First-principles data

an intermediate of the gas-phase ligand exchange Ir(acac)(cod) + BCl3 → Ir(cod)Cl + BCl2OC(CH3)(CHC(CH3)(O)) (singlet, with both the old and the new bonds; acac: acetylacetonate, cod: 1,5-cyclooctadiene) was studied in r2SCAN-D4//ωB97X-D3(BJ) (remark: not checked against measurements), where its ΔH(298 K) relative to separated reactants equals -36.1 kJ/mol. Within PW6B95-D3(BJ)//ωB97X-D3(BJ), the reactant complex of the gas-phase reaction Hf(N(CH3)2)4 + C6H5OH → Hf(OC6H5)(N(CH3)2)3 + HN(CH3)2 (singlet; second reactant: a molecular model of a phenolic hydroxyl; surface modeled: an oxidised carbon mask, or a resist) (remark: not checked against measurements) is found to have a ΔH(298 K) relative to separated reactants of -41.5 kJ/mol. the product complex of the gas-phase protolysis Ir(CH3O)F5 + CH3OH → Ir(CH3O)2F4 + HF (quartet) was studied in ωB97M-V//ωB97X-D3(BJ) (remark: not checked against measurements; strong spin-orbit coupling is left out), where its ΔH(298 K) relative to separated reactants equals -80.3 kJ/mol. Within r2SCAN-D4//ωB97X-D3(BJ), the product complex of the gas-phase protolysis Mo((CH3)3CN)2(N(CH3)2)2 + CH3OH → Mo((CH3)3CN)2(N(CH3)2)(CH3O) + HN(CH3)2 (singlet) (remark: not checked against measurements) is found to have a ΔH(298 K) relative to separated reactants of -64.7 kJ/mol. the reactant complex of the gas-phase silylation Ti(N(CH3)2)4 + SiH2Cl2 → Ti(N(CH3)2)3(SiHCl2) + HN(CH3)2 (singlet) was studied in PW6B95-D3(BJ)//ωB97X-D3(BJ) (remark: not checked against measurements), where its ΔH(298 K) relative to separated reactants equals -32.9 kJ/mol. Within PBE0-D3(BJ)//ωB97X-D3(BJ), the reactant complex of the gas-phase abstraction Cu(Me-amd) + NH2 → Cu(CH3NC(CH3)NCH2) + NH3 (doublet; Me-amd: N,N'-dimethylacetamidinate) (remark: not checked against measurements) is found to have a ΔH(298 K) relative to separated reactants of -242.7 kJ/mol. Within PW6B95-D3(BJ)//ωB97X-D3(BJ), the reactant complex of the gas-phase reaction Hf(N(CH3)2)3Cp + Si(NH2)4 → Hf(N(CH3)2)2(NH2)Cp + Si(NH2)3(N(CH3)2) (singlet; second reactant: a molecular model of an amino group; surface modeled: silicon nitride) (remark: not checked against measurements) is found to have a ΔH(298 K) relative to separated reactants of -29.1 kJ/mol. Within PW6B95-D3(BJ)//ωB97X-D3(BJ), the product complex of the gas-phase abstraction Pt(MeCp)(CH3)3 + F → Pt(MeCp)(CH2)(CH3)2 + HF (doublet) (remark: not checked against measurements) is found to have a ΔH(298 K) relative to separated reactants of -181.1 kJ/mol. Within ωB97M-V//ωB97X-D3(BJ), the post-reaction complex of the ligand exchange TaH(CH₃)₂Cl₂ + AlH₃ → TaH₂(CH₃)Cl₂ + AlH₂(CH₃) in the gas phase (singlet) (remark: not checked against measurements) is found to have a ΔH(298 K) relative to separated reactants of -104.8 kJ/mol. the product complex of the gas-phase ligand exchange GeH4 + Al(N(CH3)2)3 → GeH3N(CH3)2 + AlH(N(CH3)2)2 (singlet) was studied in ωB97M-V//ωB97X-D3(BJ) (remark: not checked against measurements), where its ΔH(298 K) relative to separated reactants equals -28.8 kJ/mol. Within ωB97M-V//ωB97X-D3(BJ), the reactant complex of the gas-phase reaction Mo(cyclo[CH2CHCHCHCHCHCH])(CO)2 + Si(OH)(CH3)(OSiH3)2 → MoH(cyclo[CH2CHCHCHCHCHCH])(OSi(CH3)(OSiH3)2)(CO)2 (singlet; second reactant: a molecular model of a silanol beside a methyl; surface modeled: a low-k organosilicate) (remark: not checked against measurements) is found to have a ΔH(298 K) relative to separated reactants of -127.8 kJ/mol. the post-reaction complex of the gas-phase protolysis SiF₂(NH₂)₂ + NH₃ → SiF(NH₂)₃ + HF (singlet) was studied in ωB97M-V//ωB97X-D3(BJ) (remark: not checked against measurements), where its ΔH(298 K) relative to separated reactants equals 46.5 kJ/mol. Within ωB97M-V//ωB97X-D3(BJ), the reactant complex (RC) for RhCl₃ + (CH₃)₃CNH₂ → Rh((CH₃)₃CNH)Cl₂ + HCl (protolysis, gas phase) (singlet) (remark: not checked against measurements; a ground state's spin is unsure) is found to have a ΔH(298 K) relative to separated reactants of -187.0 kJ/mol. Within PW6B95-D3(BJ)//ωB97X-D3(BJ), the reactant complex (RC) for the ligand-exchange reaction InF₃ + GeH₄ → InHF₂ + GeH₃F in the gas phase (singlet) (remark: not checked against measurements) is found to have a ΔH(298 K) relative to separated reactants of -31.8 kJ/mol. the product complex of Ti(CH₃CH(CH₃)O)4 + HCOOH → Ti(CH₃CH(CH₃)O)3(HCOO) + CH₃CH(CH₃)OH (gas-phase protolysis) (singlet) was studied in ωB97M-V//ωB97X-D3(BJ) (remark: not checked against measurements), where its ΔH(298 K) relative to separated reactants equals -72.2 kJ/mol. Within PBE0-D3(BJ)//ωB97X-D3(BJ), the pre-reaction complex of the gas-phase protolysis WCl₅ + CH₃CH₂OH → W(CH₃CH₂O)Cl₄ + HCl (doublet) (remark: not checked against measurements; strong spin-orbit coupling is left out) is found to have a ΔH(298 K) relative to separated reactants of -82.3 kJ/mol. the post-reaction complex of the ligand exchange VCl₄ + BH₃ → VHCl₃ + BH₂Cl in the gas phase (doublet) was studied in ωB97M-V//ωB97X-D3(BJ) (remark: not checked against measurements), where its ΔH(298 K) relative to separated reactants equals -59.3 kJ/mol. a reaction intermediate of InCl₃ + BBr₃ → InBrCl₂ + BBr₂Cl (ligand exchange, gas phase) (singlet, with both the old and the new bonds) was studied in ωB97M-V//ωB97X-D3(BJ) (remark: not checked against measurements), where its ΔH(298 K) relative to separated reactants equals -37.7 kJ/mol. Within PW6B95-D3(BJ)//ωB97X-D3(BJ), the product complex of the gas-phase protolysis Pt(CH3)3Cp + CH3OH → Pt(CH3O)(CH3)3 + CpH (singlet) (remark: not checked against measurements) is found to have a ΔH(298 K) relative to separated reactants of 75.1 kJ/mol. Within ωB97M-V//ωB97X-D3(BJ), the post-reaction complex of the ligand exchange HfI₄ + Al(C₂H₅)₃ → Hf(C₂H₅)I₃ + Al(C₂H₅)₂I in the gas phase (singlet) (remark: not checked against measurements) is found to have a ΔH(298 K) relative to separated reactants of -90.7 kJ/mol. the reactant complex (RC) for the ligand-exchange reaction InCl₃ + SiH₂I₂ → InCl₂I + SiH₂ClI in the gas phase (singlet) was studied in PBE0-D3(BJ)//ωB97X-D3(BJ) (remark: not checked against measurements), where its ΔH(298 K) relative to separated reactants equals -46.9 kJ/mol. the reactant complex of the gas-phase protolysis Ti(N(CH3)2)2Cl2 + HCOOH → Ti(N(CH3)2)(HCOO)Cl2 + HN(CH3)2 (singlet) was studied in r2SCAN-D4//ωB97X-D3(BJ) (remark: not checked against measurements), where its ΔH(298 K) relative to separated reactants equals -42.8 kJ/mol. Within PBE0-D3(BJ)//ωB97X-D3(BJ), the reactant complex (RC) for the ligand-exchange reaction AlH₂Cl + BH₃ → AlH₃ + BH₂Cl in the gas phase (singlet) (remark: not checked against measurements) is found to have a ΔH(298 K) relative to separated reactants of -176.2 kJ/mol. the product complex of the gas-phase protolysis Rh(MeCp)(chd) + PH3 → Rh(PH2)(chd) + MeCpH (singlet; MeCpH: 1-methylcyclopentadiene, chd: 1,3-cyclohexadiene) was studied in PBE0-D3(BJ)//ωB97X-D3(BJ) (remark: not checked against measurements), where its ΔH(298 K) relative to separated reactants equals 28.2 kJ/mol. Within r2SCAN-D4//ωB97X-D3(BJ), a reaction intermediate of NbI₅ + Al(CH₃)₂Cl → NbClI₄ + Al(CH₃)₂I (ligand exchange, gas phase) (singlet, with both the old and the new bonds) (remark: not checked against measurements) is found to have a ΔH(298 K) relative to separated reactants of -69.0 kJ/mol. Within ωB97M-V//ωB97X-D3(BJ), the product complex of the gas-phase ligand exchange GaF3 + Ga(CH3)3 → Ga(CH3)F2 + Ga(CH3)2F (singlet) (remark: not checked against measurements) is found to have a ΔH(298 K) relative to separated reactants of -248.7 kJ/mol. Within PW6B95-D3(BJ)//ωB97X-D3(BJ), the reactant complex of the gas-phase protolysis NbH3Cp2 + HI → NbH3CpI + CpH (singlet) (remark: not checked against measurements) is found to have a ΔH(298 K) relative to separated reactants of -27.7 kJ/mol. Within PW6B95-D3(BJ)//ωB97X-D3(BJ), the product complex of the gas-phase ligand exchange Rh(C2H4)2(acac) + GeH4 → RhH(C2H4)2 + GeH3OC(CH3)(CHC(CH3)(O)) (singlet; acac: acetylacetonate) (remark: not checked against measurements) is found to have a ΔH(298 K) relative to separated reactants of 79.7 kJ/mol. Within ωB97M-V//ωB97X-D3(BJ), the product complex of the gas-phase ligand exchange TaCl5 + Ga(CH3)3 → Ta(CH3)Cl4 + Ga(CH3)2Cl (singlet) (remark: not checked against measurements) is found to have a ΔH(298 K) relative to separated reactants of -90.9 kJ/mol. a reaction intermediate of NiCl₂ + Ga(CH₃)₃ → Ni(CH₃)Cl + Ga(CH₃)₂Cl (ligand exchange, gas phase) (triplet, with both the old and the new bonds) was studied in r2SCAN-D4//ωB97X-D3(BJ) (remark: not checked against measurements), where its ΔH(298 K) relative to separated reactants equals -99.9 kJ/mol. the pre-reaction complex of the gas-phase protolysis InF₃ + H₂O₂ → In(OOH)F₂ + HF (singlet) was studied in r2SCAN-D4//ωB97X-D3(BJ) (remark: not checked against measurements), where its ΔH(298 K) relative to separated reactants equals -100.0 kJ/mol. the pre-reaction complex of the gas-phase protolysis Al(C₂H₅)₂F + HF → Al(C₂H₅)F₂ + C₂H₆ (singlet) was studied in PW6B95-D3(BJ)//ωB97X-D3(BJ) (remark: not checked against measurements), where its ΔH(298 K) relative to separated reactants equals -47.7 kJ/mol.